Simulation summary

According to SevenNet-0 (machine-learned potential), neutral antisite arsenic on the gallium sublattice (AsGa) (site 3 of 4) in monoclinic Ga2Al2N3As (Cm) (32-atom supercell, elemental reference states) has an energy of formation of 0.8 eV. According to PET-OMat-S (machine-learned potential), neutral antisite titanium on the molybdenum sublattice (TiMo) (next to 5 S and 1 Se) in monoclinic TiMoS2Se2 (Pm) (24-atom supercell, elemental reference states) (remark: doubtful: it includes the strain energy of another functional's geometry) has an energy of formation of -0.7 eV. At the rVV10 level, a neutral S-on-In antisite (1-fold site) in In2SiS3 (P-1) (36-atom cell, from the pure elements) shows an energy of formation of 1.6 eV. At the DFT (PBEsol) level, a neutral Co-on-La antisite in LaRh2CoB (P4/mmm) (30-atom cell, from the pure elements) shows an energy of formation of 3.6 eV.